Simulation summary

Our DFT code (PBEsol) predicts that Si: silicon with 1 C and 2 Si added, in charge state +2, structure 3ec8ce has a relative energy (starting structure = 0) of -0.35 eV.
VASP (PBE+U) gives Ca incorporated in a 10-nanometer Ga₂₄In₁₂N₃₆ film a defect level above the VBM of 0.4567 eV, a nonradiative electron capture barrier of 0.770 eV, a log10 of the trap-assisted (SRH) recombination lifetime of -3.85 s and a log10 of the IQE at an injection current density of 10 A/cm² of 1.92 %.
HSE06 gives cubic spinel zinc germanate a calculated E_g (direct) of 3.47 eV. Experiment gives Zn2GeO4 (R-3) a band gap of 4.68 eV.
VASP (PBEsol) gives MoSe₂ with 10^20.7 tantalum dopant atoms per cubic centimetre, synthesized at 900 °C with the anion share set to 0.8 (remark: an upper limit) a common logarithm of the compensating charge per cubic centimetre of 12.
r2SCAN with independent particles and HSE06's gap, at 589 nm gives ZnSr₂O₂Cl₂ (#139) (gap: HSE06, wavelength: 589, thickness: 500) a refractive index n at 589 nm (below the direct band gap) of 1.88 and a refractive-index anisotropy Δn at 589 nm (when below the direct energy gap) of 0.015.
r2SCAN+rVV10 gives SrMo₂O₁₁Se₂ (#2) an enthalpy of formation of -1.87 eV/atom.
r²SCAN gives InNi₂Tm (#51) (remark: 4f levels left out) a calculated energy band gap of 0.00 eV.
PBEsol, at the ground state's structure gives yttrium oxybromide (YOBr) (#59) an estimated E_C − E_5d(Ce³⁺) of 0.96 eV.
VASP (PBEsol with hybrid band edges) predicts that GeO₂ with 10^15.5 aluminum dopant atoms per cubic centimetre, synthesized at 1000 °C with the anion share set to 1 has an acceptor ionization energy E_A of 0.313 eV.
r²SCAN gives Fe₂USi₂ (#139) a largest local moment of 2.53 Bohr magnetons, a μ_0M of 0.32 T, a magnitude of the spin polarisation P at the Fermi energy of 21 % and an E(lowest non-FM order) − E(FM) of -5 meV per magnetic atom.
VASP (LDA) gives the Si recoil in GaAs under −1% strain an E_d of 8.48 eV, a formation energy of the Frenkel defect of 4.74 eV, a return barrier of 0.786 eV and a volume change due to lattice relaxation around the pair of -2.15 Å^3.
HSE (33% exact exchange) defect energies in mass action predicts that germanium-doped GaAs with a dopant concentration of 10^18 cm⁻³, annealed at 350 °C after growth at 1000 °C, an anion share of 0 and a hydrogen partial pressure of 10^−3.5 bar has a log10 of the hole concentration in cm⁻³ of 17.78, a common logarithm of the compensating charge per cubic centimetre of 14.15, a log₁₀ of the solubility C_sol in cm⁻³ of 20.14 and a chemical potential excess over saturation of -0.941 eV.